Simulation summary

Formula; Space group; System; Theory; Remark; E_surf [J m⁻²]
Zr4MnSi(211); P4/mcc, No. 124; -; r2SCAN; -; 1.77
ordered Mg0.25Zn0.75Se(110); P-43m, No. 215; -; r2SCAN; -; 0.45
VRh(001); I4_1/amd, No. 141; -; r2SCAN; -; 2.46
ZrTi3CrMn3Fe4(31-1); Cm, No. 8; -; r2SCAN; -; 2.34
Ba2GeS4; Pnma; (001) surface; r2SCAN; -; 0.24
Na3Sr5Nb4V4O24; C2; (001) surface; r2SCAN; -; 1.08
AcAgCdSb2; P3m1; (01-11) surface; r2SCAN+rVV10; may be polar; 0.53
Zr2Nb5WFe11(10-12); P-6m2, No. 187; -; r2SCAN; -; 2.59
CsAgI2(110); Cmc2_1, No. 36; -; r2SCAN; perhaps lowered by a distortion; 0.14
AlGeSe(0001); R-3m, No. 166; -; r2SCAN+rVV10; -; 0.12
Ca2AlOsO6(100); P2_1/c, No. 14; -; r2SCAN; -; 1.66
ZnPtS2(114); P4_2/mmc, No. 131; -; r2SCAN; -; 0.80